r2SCAN meta-GGA predicts that the complex formed by W incorporated on the Hf sublattice and Sc incorporated on the Hf sublattice in monoclinic hafnium(IV) oxide (q = +1) has a Bader charge of O (one atom 3.0 Å from the defect's centre, the higher in value of 2 sorts there) of -1.28 e, a Bader charge of O (one atom 3.3 Å from the defect's centre) of -1.26 e, a Bader charge of Hf (one atom 3.3 Å from the defect's centre) of 2.66 e, a Bader charge of O (one atom 3.4 Å from the defect's centre) of -1.35 e, a Bader charge of O (mean over 2 atoms 3.8 Å from the defect's centre) of -1.31 e and a Bader charge of Hf (mean over 2 atoms 4.4 Å from the defect's centre) of 2.65 e.